First-principles data

[r2SCAN+rVV10 and r2SCAN] Se5SnSr4 [I4, No. 79]: largest longitudinal piezoelectric stress constant = 0.29 C/m², longitudinal d_max = 3.3 pC/N, maximum shear piezoelectric coefficient d = 5.8 pC/N, absolute hydrostatic piezoelectric constant dh = 4.3 pC/N, largest longitudinal open-circuit electric field per unit uniaxial stress = 22.0 mV m/N, largest squared thickness coupling factor = 0.6 %
[r2SCAN+U and HSE06] Ni3B7O13I [F-43c]: largest longitudinal piezoelectric stress constant = 2.95 C/m², longitudinal d_max = 21.1 pC/N, maximum shear piezoelectric coefficient d = 36.5 pC/N, absolute hydrostatic piezoelectric constant dh = 0.0 pC/N, largest longitudinal open-circuit electric field per unit uniaxial stress = 69.9 mV m/N, largest squared thickness coupling factor = 13.6 %